Calculated properties

crystal  symmetry  case  method  remark  ΔHf [eV per atom]
CoFe2Pt3  P4/mmm  -  HSE06  doubtful: it includes the strain energy of another functional's geometry  -0.50
Ca2ZrSiO6  P4/mmm  1 + 1 superlattice  GGA-PBEsol  -  -3.00
PdTa2  I4/mcm  -  LDA  -  -0.11
VSnO4  Cmmm  1 + 1 superlattice  RPA@r²SCAN  -  -2.14
AsBiPb2Rb2  P3m1  -  PET-MAD-S 1.6 (machine-learned potential)  -  -0.42
Ag4Pd  Immm  -  r²SCAN+rVV10  doubtful: it includes the strain energy of another functional's geometry  -0.04
NaSbSr  F-43m  -  PET-MAD-S 1.6 (machine-learned potential)  -  -0.99
Ag2AuNi  R3m  -  MACE-MPA-0 (machine-learned potential)  -  0.13